Computed values

According to r2SCAN+rVV10, melt-quenched amorphous Ta$_{0.56}$Pb$_{0.29}$Ti$_{0.08}$Ge$_{0.07}$O$_{1.99}$ (remark: a learned potential made the glass; this method failed its lab check; its conductivities tend to be low) has an Allen–Feldman (AF) thermal conductivity at T = 300 K of 0.551 W/(m·K) and a 300 K thermal diffusivity of 0.263 mm²/s.
At the r2SCAN+rVV10 level, melt-quenched amorphous S$_{0.73}$Te$_{0.22}$Sb$_{0.05}$ (remark: a learned potential made the glass; this method failed its lab check; its conductivities tend to be low) shows an Allen–Feldman (AF) thermal conductivity at T = 300 K of 0.146 W/(m·K) and a 300 K thermal diffusivity of 0.111 mm²/s.
According to r2SCAN+rVV10, melt-quenched amorphous Si$_{0.9}$B$_{0.1}$O$_{1.95}$ (remark: a learned potential made the glass; this method failed its lab check; its conductivities tend to be low) has an Allen–Feldman (AF) thermal conductivity at T = 300 K of 0.866 W/(m·K) and a 300 K thermal diffusivity of 0.542 mm²/s.
At the r2SCAN+rVV10 level, melt-quenched amorphous silicon barium lanthanum oxynitride (Ba/(Si+Ba+La) = 0.2, La/(Si+Ba+La) = 0.1, N/(N+O) = 0.16) (remark: a learned potential made the glass; this method failed its lab check; its conductivities tend to be low) shows an Allen–Feldman (AF) thermal conductivity at T = 300 K of 0.667 W/(m·K) and a 300 K thermal diffusivity of 0.361 mm²/s.
At the r2SCAN+rVV10 level, melt-quenched amorphous Hf$_{0.51}$Al$_{0.34}$Ti$_{0.15}$O$_{1.83}$ (remark: a learned potential made the glass; this method failed its lab check; its conductivities tend to be low) shows an Allen–Feldman (AF) thermal conductivity at T = 300 K of 0.932 W/(m·K) and a 300 K thermal diffusivity of 0.359 mm²/s.
According to r2SCAN+rVV10, melt-quenched amorphous Se$_{0.79}$Sb$_{0.11}$Ge$_{0.1}$ (remark: a learned potential made the glass; this method failed its lab check; its conductivities tend to be low) has an Allen–Feldman (AF) thermal conductivity at T = 300 K of 0.133 W/(m·K) and a 300 K thermal diffusivity of 0.104 mm²/s.
According to r2SCAN+rVV10, melt-quenched amorphous silicon calcium yttrium oxynitride (Ca/(Si+Ca+Y) = 0.17, Y/(Si+Ca+Y) = 0.11, N/(N+O) = 0.2) (remark: a learned potential made the glass; this method failed its lab check; its conductivities tend to be low) has an Allen–Feldman (AF) thermal conductivity at T = 300 K of 0.842 W/(m·K) and a 300 K thermal diffusivity of 0.423 mm²/s.
According to r2SCAN+rVV10, melt-quenched amorphous In$_{0.7}$Si$_{0.21}$Zn$_{0.09}$O$_{1.56}$ (remark: a learned potential made the glass; this method failed its lab check; its conductivities tend to be low) has an Allen–Feldman (AF) thermal conductivity at T = 300 K of 0.689 W/(m·K) and a 300 K thermal diffusivity of 0.287 mm²/s.
According to r2SCAN+rVV10, melt-quenched amorphous Si$_{0.65}$La$_{0.35}$O$_{1.82}$ (remark: a learned potential made the glass; this method failed its lab check; its conductivities tend to be low) has an Allen–Feldman (AF) thermal conductivity at T = 300 K of 0.634 W/(m·K) and a 300 K thermal diffusivity of 0.325 mm²/s.
According to r2SCAN+rVV10, melt-quenched amorphous Ti$_{0.51}$Nb$_{0.39}$Si$_{0.1}$O$_{2.19}$ (remark: a learned potential made the glass; this method failed its lab check; its conductivities tend to be low) has an Allen–Feldman (AF) thermal conductivity at T = 300 K of 0.939 W/(m·K) and a 300 K thermal diffusivity of 0.411 mm²/s.
At the r2SCAN+rVV10 level, amorphous Si69Zn31 oxide (remark: a learned potential made the glass; this method failed its lab check; its conductivities tend to be low) shows an Allen–Feldman (AF) thermal conductivity at T = 300 K of 0.719 W/(m·K) and a 300 K thermal diffusivity of 0.381 mm²/s.
According to r2SCAN+rVV10, amorphous Sb27Ge7Te66 (remark: a learned potential made the glass; this method failed its lab check; its conductivities tend to be low) has an Allen–Feldman (AF) thermal conductivity at T = 300 K of 0.154 W/(m·K) and a 300 K thermal diffusivity of 0.133 mm²/s.
According to r2SCAN+rVV10, melt-quenched amorphous hafnium strontium oxynitride (Sr/(Hf+Sr) = 0.42, N/(N+O) = 0.35) (remark: a learned potential made the glass; this method failed its lab check; its conductivities tend to be low) has an Allen–Feldman (AF) thermal conductivity at T = 300 K of 0.661 W/(m·K) and a 300 K thermal diffusivity of 0.313 mm²/s.
According to r2SCAN+rVV10, amorphous Ga29Ge29In29Zn13 oxide (remark: a learned potential made the glass; this method failed its lab check; its conductivities tend to be low) has an Allen–Feldman (AF) thermal conductivity at T = 300 K of 0.706 W/(m·K) and a 300 K thermal diffusivity of 0.291 mm²/s.
At the r2SCAN+rVV10 level, melt-quenched amorphous Ge$_{0.5}$Te$_{0.38}$As$_{0.12}$ (remark: a learned potential made the glass; this method failed its lab check; its conductivities tend to be low) shows an Allen–Feldman (AF) thermal conductivity at T = 300 K of 0.179 W/(m·K) and a 300 K thermal diffusivity of 0.130 mm²/s.
At the r2SCAN+rVV10 level, amorphous Si93N7 at 2.264 g/cm³ (remark: a learned potential made the glass; this method failed its lab check; its conductivities tend to be low) shows an Allen–Feldman (AF) thermal conductivity at T = 300 K of 0.769 W/(m·K) and a 300 K thermal diffusivity of 0.466 mm²/s.
According to r2SCAN+rVV10, amorphous Al40Si30Y30 oxide (remark: a learned potential made the glass; this method failed its lab check; its conductivities tend to be low) has an Allen–Feldman (AF) thermal conductivity at T = 300 K of 0.893 W/(m·K) and a 300 K thermal diffusivity of 0.403 mm²/s.
According to r2SCAN+rVV10, melt-quenched amorphous silicon-carbon-hydrogen (29 at.% Si, 42 at.% C and 29 at.% H, 2.321 g/cc) (remark: a learned potential made the glass; this method failed its lab check; its conductivities tend to be low) has an Allen–Feldman (AF) thermal conductivity at T = 300 K of 0.965 W/(m·K) and a 300 K thermal diffusivity of 0.492 mm²/s.
At the r2SCAN+rVV10 level, melt-quenched amorphous Hf$_{0.5}$Si$_{0.24}$Ba$_{0.15}$Ti$_{0.11}$O$_{1.85}$ (remark: a learned potential made the glass; this method failed its lab check; its conductivities tend to be low) shows an Allen–Feldman (AF) thermal conductivity at T = 300 K of 0.603 W/(m·K) and a 300 K thermal diffusivity of 0.281 mm²/s.
According to r2SCAN+rVV10, melt-quenched amorphous B-N (20 at.% N, balance B, 2.949 g/cc) (remark: a learned potential made the glass; the glass is under strong stress; this method failed its lab check; its conductivities tend to be low) has an Allen–Feldman (AF) thermal conductivity at T = 300 K of 2.05 W/(m·K) and a 300 K thermal diffusivity of 0.745 mm²/s.
At the r2SCAN+rVV10 level, amorphous Si68P17Al15 oxide (remark: a learned potential made the glass; the cells have voids; this method failed its lab check; its conductivities tend to be low) shows an Allen–Feldman (AF) thermal conductivity at T = 300 K of 0.875 W/(m·K) and a 300 K thermal diffusivity of 0.520 mm²/s.
According to r2SCAN+rVV10, melt-quenched amorphous SnInO$_{x}$ (Sn:In = 71:29) (remark: a learned potential made the glass; this method failed its lab check; its conductivities tend to be low) has an Allen–Feldman (AF) thermal conductivity at T = 300 K of 0.826 W/(m·K) and a 300 K thermal diffusivity of 0.332 mm²/s.
At the r2SCAN+rVV10 level, melt-quenched amorphous La$_{0.51}$Nb$_{0.49}$O$_{1.99}$ (remark: a learned potential made the glass; this method failed its lab check; its conductivities tend to be low) shows an Allen–Feldman (AF) thermal conductivity at T = 300 K of 0.714 W/(m·K) and a 300 K thermal diffusivity of 0.326 mm²/s.
According to r2SCAN+rVV10, melt-quenched amorphous Te$_{0.4}$Ge$_{0.38}$Sb$_{0.22}$ (remark: a learned potential made the glass; this method failed its lab check; its conductivities tend to be low) has an Allen–Feldman (AF) thermal conductivity at T = 300 K of 0.159 W/(m·K) and a 300 K thermal diffusivity of 0.123 mm²/s.